First-principles data

compound	space group	system	method	remark	result
oxidation of the Si–Ge bond in the SiGe cluster model Si(OH)2F-GeH3 by H2O2 in aqueous solution	-	3 additional explicit water molecules, 1 M etchant, stepwise oxidation	r2SCAN-D4/SMD//B3LYP-D4	this method missed its lab check; in ωB97M-V/SMD it lies below a neighboring minimum, so is no barrier from that side	relative Gibbs energy of TS1 (Si-O bond forming and H transfer, 25 °C, separated reactants taken as zero) 33.6 kJ/mol
adsorbate-free monoclinic ZrO2(-111)	-	reaction WF5* → WF4* + F* (further dissociation; following WF6 → WF5* + F*; the grafted W is bonded to two O of the surface), in-plane supercell area 1.33 nm²	RPBE//r2SCAN+rVV10	not checked against measurements	energy change of the reaction -0.07 eV; reaction energy for forming the product at the most favourable site found -0.95 eV
diamond cubic Si	Fd-3m	Ga on Si's site next to Te on Si's site, charge 0, spin 1/2, about C3v symmetry, nucleus: Si with 4 Si at 2.35 to 2.36 Å, 5.77 Å from the atom with the most spin, mean of 6 alike	DD-PBE0 on HSE06 geometries	the cell is far too small for this state; sensitive to the k-mesh	net unpaired spin inside the atomic Voronoi polyhedron 0.006 electrons
MgO	Fm-3m	B on Mg's site next to Ti on Mg's site, charge +3, atom: O with 1 Ti at 1.92 Å and 4 Mg at 2.07 to 2.20 Å, 1.9 Å from the defect	r2SCAN ΔSCF	such values missed their lab check	EB(O 1s) − EB(O 1s, perfect crystal) 1.29 eV; initial-state O 1s binding-energy shift with respect to the pristine crystal 1.84 eV; screening contribution to the O 1s binding-energy shift with respect to the pristine crystal -0.55 eV
hydroxylated α-Al2O3(0001), with 15.3 bridging OH per nm²	-	band of the Si-O stretch of O bonded to two Al and Si (one mode per cell) at the reacting site after the step O-H* + SiPh(OMe)3 → O-SiPh(OMe)2* + MeOH, 1.4 nm² cell	r2SCAN+rVV10	such values missed their lab check in r2SCAN+rVV10; the product may have lower forms	ω_harm 974 cm⁻¹; vibrational wavenumber in the harmonic approximation with hydrogen exchanged for deuterium 970 cm⁻¹
wurtzite-structure CdSe (P6₃mc) with an In concentration of 1.1×10²¹ cm⁻³, i.e. 6.25% of the Cd replaced	-	periodically arranged neutral impurities, cell dimensions from r2SCAN+rVV10 for the undoped crystal, no spin-orbit interaction	HSE06 on r2SCAN geometries	this method missed its lab check	electron optical mass parallel to c for the rigid-band host at equal carrier concentration 0.422 m₀; conductivity effective mass perpendicular to c (pristine host, rigid-band model, same electron density) 0.454 m₀
InGaZnO4 (amorphous, OH coverage 6.9 nm⁻²)	-	reaction O-H* + Zr(NEtMe)4 → O-Zr(NEtMe)3* + HNEtMe (first ligand exchange), A_cell = 1.16 nm²	r2SCAN+rVV10	one patch of a glass that a learned potential made; the path is probably at a poor site	equilibrium length of the product's newly created Zr-O bond 2.09 Å
a-SiO2 terminated by OH at an areal density of 4.1 nm⁻²	-	band of the Si-O stretch of OH bonded to Si (mixed with the bend of OH bonded to Si; motion of the slab's own bonds; the highest in wavenumber of 3 such; one mode per cell) at the reacting site before the step O-H* + O-SiMe2(NMe2)* → (O)2SiMe2* + HNMe2 (earlier: SiMe2(NMe2)2 binds at O-H and loses NMe2 as HNMe2), 1.5 nm² per periodic cell	DFT (PBEsol)	one small patch, and a learned potential made the glass	average interatomic distance in the bonds that stretch 1.609 Å
amorphous In-Ga-Zn oxide (In:Ga:Zn = 1:1:2)	-	Zn atom (bonded to 4 O; 3.30 Å from the defect) at an O vacancy holding two H (charge 0; as two H on metals; the missing O was bonded to 1 Ga and 2 Zn; nearest metals Ga at 1.9 Å, Zn at 1.9 Å, Zn at 2.1 Å, Zn at 3.1 Å and Ga at 3.3 Å)	DFT (r2SCAN)	not checked against measurements; a learned potential made the glass; with the core hole its sign may differ	initial-state Zn 1s core-level shift (CLS) from the mean Zn binding energy in the defect-free film -0.25 eV; Zn 1s binding energy shift in the initial-state approximation, relative to the same atom without the defect -0.01 eV
(2×1)-reconstructed Si0.5Ge0.5(100) surface with every dimer atom capped by a single Cl	-	one impact of a neutral 15 eV Ar atom, incidence 0° from the normal, target 0.1 Å from the centre of the widest open gap between the top atoms, straight path 1.85 Å from Ge located 1.2 Å below the top and 0.23 Å from Ge located 2.5 Å below the top, T_slab = 0 K	r2SCAN molecular dynamics	one trajectory, not a mean	total kinetic energy of the atoms remaining at the end of the 404 fs trajectory 3.50 eV; rise in the system's potential energy when the run ends at 404 fs 6.86 eV; energy lost to the surrounding solid (modeled as damping) by the end of the simulation at 404 fs 1.54 eV
gaseous Pt(CO)2(NMe3)	-	name: dicarbonyl(trimethylamine)platinum	ωB97M-V//ωB97X-D3(BJ)	-	weight of Pt-centered 5d orbitals in the vertical-ionization hole orbital 42 %; weight of N-centered 2p orbitals in the vertical-ionization hole orbital 21 %; weight of C-centered 2p orbitals in the vertical-ionization hole orbital 11 %; weight of O-centered 2p orbitals in the vertical-ionization hole orbital 10 %; weight of H-centered 1s orbitals in the vertical-ionization hole orbital 5 %; RMS radius of the orbital vacated by vertical ionization 2.0 Å
F dopant at the O site of amorphous In-Zn-O with cation ratio In:Zn = 2:1	-	O site, first-shell In at 2.10, 2.18, 2.26 and 2.26 Å in the undefected cell	hybrid DFT (HSE06)	a learned potential made the glass; not checked against measurements; one site in one model	Fermi level, counted upwards from the conduction band minimum, at which the ion takes two electrons and parts into a neutral O vacancy and a distant ion (charge +1) 0.83 eV
zirconium silicate	No. 141	C-on-Si substitution, using elemental reference phases for the atomic chemical potentials	rev-vdW-DF2 with HSE06 band edges	not checked against measurements	ΔHf (EF = E_VBM + Eg/2) 5.72 eV; most stable charge state with the Fermi level at midgap 0.00 e
AlN (wurtzite), Sr content 12.5% and Hf content 12.5% of cation sites	-	zero stress, one Al36Sr6Hf6N48 special quasirandom structure (SQS)	DFT (r2SCAN)	not checked against measurements	a 3.277 Å; c-axis length 5.172 Å
Pbcn-phase HfO2 with Sr and W substituting 6.25% and 6.25% of the cations, respectively	-	zero stress, one Hf28Sr2W2O64 special quasirandom structure (SQS)	DFT (r2SCAN)	not checked against measurements	relative energy with respect to the ferroelectric Pca2_1 phase -4.2 meV per formula unit
incoming F atom adsorbed on Ir(211) with 12.8 F per nm² already on the surface	-	slab cell with a surface area of 1.09 nm²	rev-vdW-DF2	-	total net Bader charge summed over the adsorbate atoms -0.46 e; adsorbate-induced work function change 0.70 eV; maximum harmonic vibrational wavenumber of the adsorbate 561 cm⁻¹
zircon-type hafnium silicate	-	Ti-on-Hf substitution complexed with a N-on-O substitution, charge +1, atom: N with 1 O at 1.51 Å, 1 Si at 1.77 Å, 1 Ti at 2.16 Å and 1 Hf at 2.30 Å, part of the defect	HSE06 ΔSCF on r2SCAN geometries	such values missed their lab check	N 1s core-level shift with respect to N_O in the -1 charge state 4.68 eV
Zn diffusion along the Σ13 (320)[001] symmetric tilt grain boundary in fcc Cu	-	-	RPBE	the same calculation in r2SCAN missed its lab check; may depend on the cell's width	energy barrier for Zn interstitial or interstitialcy migration along [2-30] 1.24 eV
single W adatom on the Ta(110) surface whose outermost layer is one-quarter Au	-	-	RPBE	not checked against measurements; the added element's arrangement is assumed	activation energy for adatom hopping along the easiest direction 1.385 eV; exchange-mechanism migration barrier of the adatom at the surface 0.750 eV
gas-phase abstraction Ti(N(CH3)2)2Cl2 + H → Ti(CH3NCH2)(N(CH3)2)Cl2 + H2	-	-	ωB97X-D3(BJ)	-	bond length r(C–H) (reactant 1, reacting bond) 1.11 Å; C–H Mayer bond order in the first reactant (reacting bond) 0.95; Hirshfeld charge of Ti in the first reactant 0.45 e; net atomic charge on the first reactant's reaction-site C from Hirshfeld population analysis -0.05 e
diffusion of the pair of substitutional Ag and a vacancy on Al sites in bulk L12 Al3Sc	-	-	DFT (PBEsol)	not checked against measurements	migration barrier Em 1.14 eV
bare Co(0001)	-	C atom (bonded to H and 2 C; one of 5 alike) of intact adsorbed MgCp2, coverage 1.19 per nm²	PBEsol ΔSCF on r2SCAN+rVV10 geometries	not checked against measurements; partly dissociated, with a bond stretched by over 18%; at best metastable, as a reacted form is lower	core-level C 1s binding-energy shift (relative to C bonded to H, 2 C and Mg in gaseous MgCp2, after adding the adsorbate-free surface's work function) -0.77 eV
gas-phase oxidative addition Ru(PhEt) + Cl2 → Ru(PhEt)Cl2	-	PhEt: ethylbenzene	r2SCAN-D4//ωB97X-D3(BJ) (ωB97X-V for some structures)	the same calculation in ωB97M-V missed its lab check on transition metals' reaction enthalpies	reaction enthalpy ΔHr (298 K) -541.3 kJ/mol
GaN/SiO2 heterostructure formed on the polar surfaces of GaN	-	N atom (bonded to 1 Si at 1.77 Å and 3 Ga at 1.93 to 2.00 Å; bonded to the added Si; 1.6 Å into the GaN from the interface at the Ga face (0001) of GaN) at a Ga dangling bond (backed by three N) with Si in place of the Ga (charge +1; spin moment 1 μB; 0.9 Å into the GaN from the interface at the Ga face (0001) of GaN) in a stack	hybrid DFT (HSE06)	one small model of the interface	N IAO charge (ground state) -0.92 e